We ran LAK on r²SCAN geometries on an O atom (bonded to 1 In and 2 Ga; 3.07 Å from the defect) (the lower in coupling of 2 such) at an O vacancy (charge 0; the missing O was bonded to 1 Ga and 2 Zn; nearest metals Ga at 1.4 Å, Zn at 1.8 Å, Ga at 2.9 Å, Zn at 3.1 Å and Ga at 3.8 Å) in amorphous InGaZnO4 with a low mass density of 5.53 g cm⁻³ (remark: such values missed their lab check; a learned potential made the glass) and found that its nuclear quadrupole coupling constant C_Q of ¹⁷O is 4.75 MHz.